Simulation summary

(010) Sr2HfPbO6 surface (P2_1/c, No. 14), 11.8-Å-thick slab by HSE06 -> calculated bandgap 3.32 eV
(101) Hf5AlPb2 surface (I4/mcm, No. 140), 9.8-Å-thick slab by r2SCAN -> calculated bandgap 0.00 eV
(10-10) Hf2VN3 surface (P-3m1, No. 164), 10.8-Å-thick slab by HSE12+SOC (remark: doubtful) -> calculated bandgap 0.24 eV
(100) V5Mo surface (C2/m, No. 12), 11.0-Å-thick slab by HISS -> calculated bandgap 0.00 eV
Ta3V3CrGa (R3, No. 146) by r2SCAN -> calculated bandgap 0.00 eV
(010) Ta3V2Mo3 surface (Immm, No. 71), 4.5-Å-thick slab by r2SCAN+SOC -> calculated bandgap 0.00 eV
CaCoF4 (I4_1/a, No. 88) by HSE06 -> calculated bandgap 5.68 eV
WS2O (P6/mmm) by HSE06 -> calculated bandgap 0.00 eV